DFT results

Zr(NEtMe)4 adsorbed on α-cristobalite SiO2(101) with 4.9 single silanols per nm², coverage 0.61 per nm², intact
functional: ωB97M-V//r²SCAN+rVV10
remark: the same calculation in r2SCAN+rVV10 missed its lab check; at best metastable, as a reacted form is lower in r2SCAN+rVV10
energy of adsorption, negative when adsorption is favorable: -1.12 eV